Calculated properties

crystal	system	theory	remark	result
amorphous multicomponent oxide with In, Ga and Zn cations in a mole ratio of 1:3:2	Zn atom (bonded to 4 O at 1.91 to 2.12 Å), pristine, quenched model 6	LAK on r²SCAN geometries	such values missed their lab check; a learned potential made the glass	⁶⁷Zn quadrupolar coupling constant C_Q 23.2 MHz
amorphous In-Zn oxide (In:Zn = 1:3)	Zn atom (bonded to 4 O at 1.92 to 2.00 Å) (the lower in coupling of 2 such), defect-free, quenched sample 7	r²SCAN with semicore states	such values missed their lab check; a learned potential made the glass	⁶⁷Zn quadrupolar coupling constant C_Q 16.3 MHz
non-crystalline Ga-Zn oxide of metal composition Ga:Zn = 1:5	Zn atom (bonded to 4 O; 2.88 Å from the defect) at interstitial H (charge +1; as a hydroxyl; nearest metals Zn at 2.4 Å, Zn at 2.5 Å, Zn at 2.5 Å, Zn at 2.6 Å and Zn at 2.6 Å)	r2SCAN	such values missed their lab check; a learned potential made the glass	⁶⁷Zn quadrupolar coupling constant C_Q 14.8 MHz; asymmetry parameter η of the electric field gradient tensor 0.63
amorphous multicomponent oxide with In, Ga and Zn cations in a mole ratio of 3:2:1	Zn atom (bonded to 4 O; 2.98 Å from the defect) at an O vacancy holding one H (charge +1; as H on metal; the missing O was bonded to 1 In, 2 Ga and 1 Zn; nearest metals Ga at 1.8 Å, In at 2.0 Å, Ga at 2.6 Å, Zn at 3.1 Å and Ga at 3.2 Å)	HSE06 on r²SCAN geometries	such values missed their lab check; a learned potential made the glass	⁶⁷Zn quadrupolar coupling constant C_Q 39.4 MHz
non-crystalline Ga-Zn oxide of metal composition Ga:Zn = 1:1	Zn atom (bonded to 3 O; to 4 O without the defect; 2.44 Å from the defect) at an O vacancy (charge 0; the missing O was bonded to 2 Ga and 2 Zn; nearest metals Ga at 1.2 Å, Ga at 1.6 Å, Zn at 2.4 Å, Zn at 2.4 Å and Zn at 3.4 Å)	r2SCAN	such values missed their lab check; a learned potential made the glass	⁶⁷Zn quadrupolar coupling constant C_Q 51.4 MHz; asymmetry parameter η of the electric field gradient tensor 0.61
amorphous multicomponent oxide with In, Ga and Zn cations in a mole ratio of 1:3:6	Zn atom (bonded to 4 O; 3.52 Å from the defect) at an O vacancy (charge +2; the missing O was bonded to 2 Ga and 2 Zn; nearest metals Zn at 2.1 Å, Ga at 2.5 Å, Zn at 2.5 Å, Ga at 3.3 Å and Ga at 3.3 Å)	r2SCAN	such values missed their lab check; a learned potential made the glass; includes a lasting rearrangement of the glass	⁶⁷Zn quadrupolar coupling constant C_Q 18.8 MHz; asymmetry parameter η of the electric field gradient tensor 0.64
amorphous In-Zn oxide (In:Zn = 2:1)	Zn atom (bonded to 4 O; 2.84 Å from the defect) at an O vacancy with one H 3.7 Å away (charge -1; as H on metal; the missing O was bonded to 1 In and 2 Zn; the metals nearest to the vacant site are Zn at 1.7 Å, In at 1.8 Å, Zn at 1.8 Å, Zn at 3.0 Å and In at 3.4 Å)	r2SCAN	such values missed their lab check; a learned potential made the glass; it may ionize in a larger cell; metals trap two of the electrons, and in HSE06 such forms are almost never as stable as charge +1	⁶⁷Zn quadrupolar coupling constant C_Q 22.6 MHz; asymmetry parameter η of the electric field gradient tensor 0.49
non-crystalline Ga-Zn oxide of metal composition Ga:Zn = 1:2	Zn atom (bonded to 4 O at 1.96 to 2.00 Å), pristine, quenched model 6	r²SCAN with semicore states	such values missed their lab check; a learned potential made the glass	⁶⁷Zn quadrupolar coupling constant C_Q -11.6 MHz